DFT-LDA gives Sr2Mg2SiGe [Pmc2_1] a mixing enthalpy with respect to Pnma SrMgSi and Pnma SrMgGe of -0.019 meV/atom.